compound; symmetry; functional; energy of mixing from SnO2 and ZrO2 in the P42/mnm structure [meV/atom]
ZrSnO4; I41md; rigid-ion Morse (force field); 3.645